Calculated properties

monoclinic CsInSb in C2/m | r²SCAN+rVV10 | normalized first moment of the occupied Sb 5s projected density of states about the VBM: -8.98 eV | Sb 5p orbital occupancy per atom: 3.9 | normalized first moment of the occupied Sb 5p projected density of states about the VBM: -2.11 eV
KCaAcBr6 in P-31c | r²SCAN+rVV10 | normalized first moment of the occupied Br 4p projected density of states about the VBM: -0.94 eV
orthorhombic CsIn<sub>7</sub>S<sub>9</sub> in Pmmn | r²SCAN+rVV10 | normalized first moment of the occupied S 3p projected density of states about the VBM: -2.11 eV
orthorhombic Ba<sub>3</sub>GaSe<sub>4</sub>Cl in Pnma | r²SCAN+rVV10 | normalized first moment of the occupied Se 4p projected density of states about the VBM: -1.37 eV | Cl 3p orbital occupancy per atom: 5.8 | normalized first moment of the occupied Cl 3p projected density of states about the VBM: -3.12 eV
monoclinic CsLaVSe<sub>4</sub> in P2<sub>1</sub>/m | r²SCAN+rVV10 | normalized first moment of the occupied V 3d projected density of states about the VBM: -2.68 eV | Se 4p orbital occupancy per atom: 4.6 | normalized first moment of the occupied Se 4p projected density of states about the VBM: -2.85 eV
orthorhombic Cs<sub>2</sub>TaNiS<sub>4</sub> in Fddd | r²SCAN+rVV10 | normalized first moment of the occupied S 3p projected density of states about the VBM: -3.20 eV
C8H6ClI in P1 | r²SCAN+rVV10 | normalized first moment of the occupied Cl 3p projected density of states about the VBM: -3.49 eV
RbGdCdS3 in Cmcm | r²SCAN+rVV10 | normalized first moment of the occupied Cd 4d projected density of states about the VBM: -7.77 eV | S 3p orbital occupancy per atom: 5.0 | normalized first moment of the occupied S 3p projected density of states about the VBM: -1.53 eV